Task: estimate the PBE+D3 result for orthorhombic ordered In0.8Ga0.2As (Imm2) (remark: doubtful: it includes the strain energy of another functional's geometry).
Answer: energy of formation -0.26 eV per atom

Q: What does MACE-MPA-0 (machine-learned potential) give for tetragonal In3SbS4 (I-42m) (remark: doubtful: it relaxed to a cell whose proportions differ from the given one's by over 8%)?
A: The energy of formation is -0.20 eV per atom.

Q: What does DFT (PBEsol) give for SnSi4C (Cm) (remark: doubtful: it includes the strain energy of another functional's geometry)?
A: The energy of formation is 0.38 eV per atom.

Q: What does DFT (PBE) give for hexagonal BaLa3As3S (P-6m2)?
A: The energy of formation is -1.43 eV per atom.